Computed values

titanium tungsten carbide TiWC2 in P63/mmc by r²SCAN -> spin polarisation of the current, negative for the minority spin 0.00 %, lowest plasma frequency of any direction 1.58 eV, highest plasma frequency of any direction 2.03 eV, resistivity times mean free path 58.4 10⁻¹⁶ Ω m², resistivity times mean free path, along the best axis 51.8 10⁻¹⁶ Ω m², resistivity times mean free path, along the worst axis 78.7 10⁻¹⁶ Ω m²
strontium calcium nitride SrCaN4 in P4/mmm by r²SCAN -> spin polarisation of the current, negative for the minority spin 67 %, lowest plasma frequency of any direction 0.52 eV, highest plasma frequency of any direction 1.03 eV, resistivity times mean free path 239.1 10⁻¹⁶ Ω m², resistivity times mean free path, along the best axis 144.9 10⁻¹⁶ Ω m², resistivity times mean free path, along the worst axis 354.2 10⁻¹⁶ Ω m²